{"formula": "hexagonal diamond silicon", "case": "(10-10) surface", "xc": "DFT-r2SCAN", "surface formation energy [J m-2]": 1.4, "experimental value": "Si (Fd-3m): surface energy = 1.23 J/m² ({111} implied)"}
{"formula": "chalcopyrite MgSnAs2", "sg": "I-42d", "xc": "Boltzmann equation in r2SCAN+rVV10", "highest-to-lowest directional ratio of lattice thermal conductivity κl at room temperature obtained by solving the BTE with r2SCAN force constants": 1.04, "κ_lat along the lowest-conductivity axis (T = 300 K, BTE, r²SCAN) [W/(m K)]": 12.90, "mean relative phonon linewidth at room temperature (dispersion-corrected r2SCAN) [%]": 0.8, "direction-averaged lattice contribution to the thermal conductivity at room temperature from Boltzmann transport theory at the r2SCAN level [W/(m K)]": 13.07}
{"formula": "ZrCu4Al2", "sg": "I4/mmm", "xc": "r2SCAN, with independent particles", "imaginary part of the film's refractive index at 248 nm": 2.39, "248 nm refractive index (RI) of the film": 1.51}
{"formula": "ZnAlPS", "sg": "R3m", "xc": "full matrix elements in PBEsol, on HSE06's bands", "electron mobility calculated with full electron–phonon matrix elements [cm² V⁻¹ s⁻¹]": 210}
{"formula": "BaHg2Sn2", "sg": "C2/m", "case": "(20-1) surface", "xc": "DFT-r2SCAN", "E_vac − EF [eV]": 3.3}
{"formula": "BaHgS2", "sg": "Pmc21", "xc": "DFT-HSE06", "theoretical direct gap Eg^dir [eV]": 2.04}
{"formula": "CaCe2N3", "sg": "C2/m", "xc": "DFT-r2SCAN", "net spin moment [μ_B/atom]": 0.2}
{"formula": "Ca4Hf4O11", "sg": "Pm", "xc": "DFT-r2SCAN", "bulk modulus B [GPa]": 148}
{"formula": "Y3BiO7", "sg": "Cmcm", "xc": "DFT-HSE06", "theoretical direct gap Eg^dir [eV]": 3.12, "bandgap calculated with spin–orbit coupling (SOC) [eV]": 2.92}
{"formula": "Ag2In2TeS3", "sg": "C2", "xc": "r2SCAN+rVV10", "phononic thermal conductivity κph parallel to the crystallographic a axis at room temperature from the BTE at the r2SCAN level [W/(m K)]": 0.69, "r2SCAN lattice thermal conductivity κL in the b direction at room temperature from the phonon Boltzmann equation [W/(m K)]": 0.50, "c-axis κ_lat at room temperature from first-principles Boltzmann transport (r²SCAN) [W/(m K)]": 0.65, "phonon mean free path at 50% cumulative lattice thermal conductivity at room temperature (BTE, r2SCAN) [nm]": 5.4, "average lattice thermal conductivity κL at room temperature without isotope scattering (Boltzmann transport equation, r2SCAN) [W/(m K)]": 0.59, "relative weight of four-phonon processes in the scattering of heat-conducting phonons at room temperature (r2SCAN Boltzmann transport) [%]": 32.3}
{"formula": "Sb4Se3S3", "sg": "P21/m", "xc": "PBEsol, with HSE06's band energies", "remark": "not converged", "hole mobility along the highest-mobility axis (full matrix elements) [cm² V⁻¹ s⁻¹]": 20}
{"formula": "rock-salt SnTe", "sg": "Fm-3m", "xc": "r2SCAN+rVV10, with independent particles", "imaginary part of the film's refractive index at 248 nm": 1.70, "248 nm refractive index (RI) of the film": 0.57}